Computed values

With a collision-limit estimate on ωB97M-V//PBE0-D3(BJ), we obtain for the gas-phase reaction TiCl(NMe2)3 → Ti(NMe2)3 + Cl (remark: not checked against measurements) a log10 k∞ (s⁻¹), upper bound, 200 °C of -34.3, a log10 k∞ (s⁻¹), upper bound, 300 °C of -25.4 and a log10 k∞ (s⁻¹), upper bound, 400 °C of -19.1. Calculations on Cl-atom loss on electron ionization of gaseous HfCl3(O2CH) (products: HfCl2(O2CH)⁺ + Cl + 2 e⁻) with ωB97M-V//ωB97X-D3(BJ) (remark: not checked against measurements) yield a minimum energy thermochemically required for the reaction at 0 K of 11.84 eV. With ωB97M-V//ωB97X-D3(BJ), we obtain for gaseous MnCl(CO) (name: carbonylchloromanganese) (remark: spin-contaminated; the ion may have a lower form) a change in anion energy upon geometry optimization from the neutral structure of 0.11 eV. Calculations on Mn on C's site in WC (P-6m2) with optB86b-vdW on r²SCAN geometries (remark: not checked against measurements) yield a heat of solution of manganese (references: bulk Mn, diamond-phase carbon) of 5.20 eV.